anion dissociation (Ta(SiH3)Cl4⁻ → Ta(SiH3)Cl3⁻ + Cl, gas phase) by ωB97M-V//ωB97X-D3(BJ) (remark: not checked against measurements) → dissociation energy at 0 K 4.19 eV
Cu(111) (A1)/HfAl(001) (CrB prototype) heterojunction, stack given from the bottom upwards, 19:6 matched surface cells, coherency strain up to 1.7%, azimuthal misorientation 10° between successive crystals' close-packed rows by RPBE (remark: the same calculation in r2SCAN missed its lab check; an idealized interface) → adhesion work of HfAl atop Cu 2.32 J/m²